DFT results

- BiYbO2 (R-3m, no. 166): MACE-MPA-0 (machine-learned potential) formation energy -2.13 eV per atom
- GaAlS2 (I4/mcm): PBEsol formation energy -0.74 eV per atom
- BiPd6Ca (Cmmm, no. 65): r²SCAN (remark: doubtful: it includes the strain energy of another functional's geometry) formation energy -0.41 eV per atom
- Zr3HfS4Se4 (P3m1, no. 156): LDA (remark: doubtful: it includes the strain energy of another functional's geometry) formation energy -1.52 eV per atom
- Ga2B4N5Sb (P3m1, no. 156): rVV10 formation energy 0.27 eV per atom
- Al5In2As4P3 (R3m, no. 160): N12 (remark: doubtful: it includes the strain energy of another functional's geometry) formation energy -0.29 eV per atom
- YMgNO (Pca21, no. 29): SevenNet-0 (machine-learned potential) formation energy -2.11 eV per atom
- Mn2WV2 (R-3m, no. 166): r²SCAN (remark: doubtful: a missing or small moment may come from starting with too little spin, or none) formation energy 0.09 eV per atom
- A15 PdV3: OFR2 formation energy -0.15 eV per atom
- Y4BSeS2 (Imma), Imma order with 46% unlike pairs: PET-MAD-S 1.6 (machine-learned potential) formation energy -1.82 eV per atom
- PuIn3 (P4/mmm): LDA (remark: not the ground state; doubtful: it includes the strain energy of another functional's geometry) formation energy -0.25 eV per atom
- IrPtGeSi (Pm, no. 6): SCAN (remark: doubtful: it includes the strain energy of another functional's geometry) formation energy -0.69 eV per atom
- PtSnS4 (Imma, no. 74): r²SCAN formation energy -0.49 eV per atom
- Ga3Ir7 (C2/m, no. 12): PBEsol formation energy -0.02 eV per atom
- Al2SeS (Cm): SCAN (remark: doubtful: it includes the strain energy of another functional's geometry) formation energy -0.89 eV per atom
- AlIr3 (I4/mcm, no. 140): MACE-MPA-0 (machine-learned potential) formation energy -0.36 eV per atom
- Mo2TaC2 (R-3m, no. 166): AM05 (remark: doubtful: it includes the strain energy of another functional's geometry) formation energy -0.31 eV per atom
- Al2NP (R3m, no. 160): HSE06 formation energy -0.76 eV per atom
- Ag2ZnMgCs2S4 (C222, no. 21): SevenNet-0+D3(BJ) (machine-learned potential) formation energy -0.95 eV per atom
- GaIn3As3Sb (Cm, no. 8): r2SCAN+D3(BJ) formation energy -0.31 eV per atom
- Zn3CuPt4 (I4/mmm, no. 139): vdW-DF2 (remark: doubtful: it includes the strain energy of another functional's geometry) formation energy -0.46 eV per atom
- Ni3Si (Fm-3m): r2SCAN+rVV10 formation energy -0.38 eV per atom [lab value: Ni3Si (β', cubic, Pm-3m): formation enthalpy -35.5 kcal/mol]
- PtGe2O4 (P21/c, no. 14): LDA formation energy -1.27 eV per atom
- Ti4SiC5 (R3m): SevenNet-0 (machine-learned potential) (remark: doubtful: it includes the strain energy of another functional's geometry) formation energy 0.05 eV per atom